Within PBE0-D3(BJ) on r2SCAN+rVV10 geometries, the reaction Si-O + H2 → Si-H + H-O of one molecule with one Si-O bond in CH$_2$-bridged OSG (SiCOH) with CH$_2$ at 25% of the bridging sites (modeled as Si$_{32}$C$_{16}$O$_{48}$H$_{32}$) (attack on Si bonded to 4 O, cleaving one typical 1.63 Å bond to O that bridges 2 Si at 144°) (remark: not checked against measurements; the glass is a bond-switching model) is found to have an energy of the molecule beside the bond before it reacts (relative to the free gas and the empty glass) of -0.12 eV.

Within r2SCAN+rVV10, an Mo adatom at a close-packed step on Mo(110) with Ni at alternate step-edge sites (remark: the adatom is metastable, as it's lower once it enters or rearranges the surface; the slab's magnetism may be an artefact; the added element's arrangement is assumed) is found to have an energy at the step's foot relative to the terrace of -0.640 eV.

Within rev-vdW-DF2, the reaction RuO(tmm)* → RuO* + tmm* on Ru(10-11) (tmm: trimethylenemethane) (remark: this method missed its lab check; DFT didn't follow the whole path) is found to have an activation barrier from the adsorbed reactant of 0.65 eV.

Within r2SCAN + T-matrix and Boltzmann transport, Mg substituting for Al in B3 AlP (charge state -1, free-carrier scattering neglected, defect concentration 1 × 10²⁰ cm⁻³) (remark: this method missed its lab check on dopants that give free carriers; the defect's scattering is probably a little low) is found to have a reduction of the lattice thermal conductivity at 300 K of 29 % and an added thermal resistivity at 300 K of 3.8 m K/kW.

Within CCSD(T)//PBE0-D3(BJ), the gas-phase reaction SnH2(py) → SnH2 + pyridine (py: pyridine) (remark: not checked against measurements) is found to have a bond dissociation enthalpy at 298 K of 91.8 kJ/mol.

Within DD-PBE0, Cl_O in amorphous Ga-Zn oxide (Ga:Zn = 1:2) (oxygen site, original nearest neighbors: Ga 1.92 Å, Zn 1.96 Å, Zn 1.99 Å, Zn 2.09 Å) (remark: a learned potential made the glass; not checked against measurements; one site in one model; includes a lasting rearrangement of the glass) is found to have a reaction energy of filling the O vacancy (negative if favourable) (from ½Cl2, charge 0 when empty and +1 when filled, Fermi level at the conduction band minimum) of -1.15 eV and a reaction energy of filling the O vacancy (negative if favourable) (from ½Cl2, charge +2 when empty and +1 when filled, Fermi level at the conduction band minimum) of -2.90 eV.

Bi$_2$Ir$_2$O$_7$ pyrochlore (r2SCAN-optimized geometry) was studied in DFT-PBEsol, where its product ρλ of resistivity and mean free path (constant mean free path) equals 22.6 ×10⁻¹⁶ Ω m².

perovskite BaZrO3 with 2 Ca for Ba in 8 formula units (one quasi-random cell, stress-free, space group Pmm2, pseudocubic axes a ≤ b ≤ c) was studied in PBEsol on r2SCAN+rVV10 geometries (remark: not checked against measurements), where its mean Born effective charge of Zr along a equals 6.04 e, its mean Born effective charge of Zr along b equals 5.97 e, its mean Born effective charge of Zr along c equals 6.03 e, its mean Born effective charge of O along a equals -2.90 e, its mean Born effective charge of O along b equals -2.88 e and its mean Born effective charge of O along c equals -2.92 e.

AlN in P63mc (wurtzite structure, in tension along [10-11], other stresses relaxed) was studied in DFT-r2SCAN, where its stiffness of the softest long-wavelength acoustic wave (at 17.5% tensile strain) equals 42.2 GPa.

Within ωB97M-V//ωB97X-D3(BJ), the gas-phase dissociation GeMe2F2 → GeMe2F + F (remark: not checked against measurements) is found to have a bond dissociation energy at 0 K of 5.70 eV.

An unsupported nanowire of diameter 0.79 nm with its axis along [100], made of Nb in No. 229 (periodic cell containing 9 atoms) was studied in RPBE on rescaled r2SCAN geometries (remark: functionals differ widely on its moments), where its density of states at the Fermi level equals 1.94 states/(eV atom).

Within DD-PBE0 on HSE06 geometries, a complex of a substitutional Sn dopant and interstitial Fe in diamond cubic Si in No. 227 (charge +1, spin 3/2, about C2v symmetry, nucleus: Si with 4 Si at 2.34 to 2.36 Å, 4.55 Å from the atom with the most spin, mean of 4 alike) is found to have a net spin on the atom (in its Voronoi cell) of 0.009 electrons.

Within r2SCAN+rVV10, a Cl atom (bonded to B; accepting an H bond from O; one of 2 alike) of intact adsorbed BCl3 on α-cristobalite SiO$_2$(101) slab with single (Q3) silanols at a coverage of 4.9 nm⁻² (θ = 0.61 nm⁻²) is found to have a bond length Cl-B of 1.85 Å, a hydrogen-bond length from H to its acceptor (accepted from O) of 2.21 Å and a height above the adsorbate-free surface's top heavy atom of 2.0 Å.

Within r2SCAN+rVV10, layered hexagonal (held flat) Al0.67Sc0.33N with Ga on 50% of the cation sites (stress-free, one quasi-random Ga24Sc16Al8N48 cell) (remark: not checked against measurements) is found to have an energy relative to the wurtzite phase of 182.2 meV per formula unit.

the reaction RhCp(CO)2* + O* → RhCp(CO)* + CO2* on Rh(111) was studied in harmonic transition-state theory on r2SCAN+rVV10//rev-vdW-DF2 (remark: the same calculation in rev-vdW-DF2 missed its lab check on barriers; a lower path, on which other bonds change too, may exist; the slab's lower magnetic state isn't used), where its log10 of the forward rate constant in s⁻¹ (200 °C, per site at unit coverages) equals -2.0, its log10 of the forward rate constant in s⁻¹ (300 °C, per site at unit coverages) equals 0.6, its log10 of the forward rate constant in s⁻¹ (400 °C, per site at unit coverages) equals 2.4 and its log10 of the backward rate constant in s⁻¹ (300 °C, per site at unit coverages) equals 2.1.

The reaction HBr(g) → HBr(surface, split or whole) on surface obtained by adsorbing 1.7 HBr per nm² on the bare (101) face of anatase TiO$_2$ (1.16 nm² slab cell) was studied in r2SCAN+rVV10 (remark: not checked against measurements), where its mean reaction energy (from zero up to this coverage) equals -1.26 eV and its mean reaction energy (from 0.9 per nm² up to this coverage) equals -1.38 eV.